Computed values

We ran LDA + Kubo-Greenwood on PBEsol geometries on a random distribution of V on the Al sublattice of RuAl (#221) (2.8 per 100 lattice sites, or 6% of the Al sites, atoms at rest, averaged over directions) and found that its residual (zero-temperature) resistivity is 12.0 micro-ohm cm and its specific residual resistivity of the defects ρ0/c is 4.2 μΩ cm per % of sites.